orthorhombic B3AlP3As (Amm2) (at a pressure of 4.5 GPa) was studied in OFR2, where its electronic density of states near the Fermi level (within about 0.2 eV) equals 0.031 states/eV per atom. Within sX-LDA, orthorhombic gold silicide Au2Si (Cmc2_1) is found to have an electronic density of states near the Fermi level (within about 0.2 eV) of 0.117 states/eV per atom. orthorhombic intermetallic Ti4Co3Cu (Pmmm) (applied [100]–[010] shear of +3%) was studied in MVS, where its electronic density of states near the Fermi level (within about 0.2 eV) equals 0.677 states/eV per atom, its spin polarisation near the Fermi level equals 55.64 % and its largest on-site spin moment equals 1.405 μB. Within optB86b-vdW, tetragonal intermetallic Al4RhNi (I422) is found to have an electronic density of states near the Fermi level (within about 0.2 eV) of 0.433 states/eV per atom.